Calculated properties

| crystal | space group | system | functional | result |
|---|---|---|---|---|
| Hf4Ru | I4/m | at 6 GPa | r2SCAN meta-GGA | lowest optical phonon at the zone centre (negative if imaginary) 61.06 cm⁻¹ |
| orthorhombic tantalum carbide TaC | No. 63 | on the lattice of TaB | r2SCAN meta-GGA | lowest optical phonon at the zone centre (negative if imaginary) -119.4 cm⁻¹ |
| perovskite YRuO3 | - | +2.4% biaxial strain in the (010) plane | GGA-PBEsol | lowest optical phonon at the zone centre (negative if imaginary) 91.07 cm⁻¹ |
| tetragonal Mg2PbSiP4 | No. 82 | on the lattice of Mg2PbSiAs4 | GGA-PBEsol | lowest optical phonon at the zone centre (negative if imaginary) 90.57 cm⁻¹ |
| trigonal ordered GaTe0.25S0.75 | No. 156 | - | r2SCAN+D3(BJ) | lowest optical phonon at the zone centre (negative if imaginary) 20.59 cm⁻¹ |
| cubic Mg6SiO8 | No. 225 | - | GGA-PBEsol | lowest optical phonon at the zone centre (negative if imaginary) 213.6 cm⁻¹; mean electronic relative permittivity 3.083; mean lattice thermal conductivity at 300 K 15.53 W/(m K); mean lattice thermal conductivity at 300 K with a single isotope of each element 16.02 W/(m K); long-wavelength refractive index (mean over directions) 1.756; birefringence (extraordinary less ordinary index) 0.000 |
| hexagonal KCaAt3 | No. 194 | - | r2SCAN+D3(BJ)-ATM | lowest optical phonon at the zone centre (negative if imaginary) -31.67 cm⁻¹; mean electronic relative permittivity 3.592; long-wavelength refractive index (mean over directions) 1.895; birefringence (extraordinary less ordinary index) -0.010 |
| tetragonal Ga4Al2N3As3 | No. 115 | - | GGA-PBEsol | lowest optical phonon at the zone centre (negative if imaginary) 59.78 cm⁻¹ |